Compound & Space group & System & Functional & Result \\
\hline
Ni3CuAl6 & P3m1 & Ga_Al center (site 1 of 6), 4.17% Ga-doped & PBEsol & density of states within about 0.4 eV of the Fermi level 0.230 states/eV per atom \\
InAl2As3 & Pmn2_1 & - & PET-OMat-S (machine-learned potential) & formation energy -0.38 eV/atom \\